DFT results

Within r²SCAN on HSE06 geometries, lanthanum on the hafnium site complexed with fluorine on the oxygen site (La<sub>Hf</sub>–F<sub>O</sub>) in polar orthorhombic hafnia (Pca2<sub>1</sub>) (charge +1, spin 1/2, on the O site with 3 Hf at a mean 2.10 Å, about C1 symmetry, nucleus: Hf with 7 O at 2.02 to 2.26 Å, 2.1 Å from the atom with the most spin) (remark: a lower, rearranged state exists; the electron may be partly the host's own; the isotropic part lacks core polarization) is found to have an isotropic ¹⁷⁷Hf hyperfine coupling a of -21.7 MHz and an axial ¹⁷⁷Hf hyperfine coupling b (A∥ = a + 2b) of -0.80 MHz.